Calculated properties

Within r²SCAN+rVV10, rock salt Zn0.67Mg0.33O with S on 2.08% of the anion sites (stress-free, one quasi-random Zn32Mg16O47S cell) is found to have an effective coordination number of S of 6.0 and a mean bond length of S of 2.287 Å.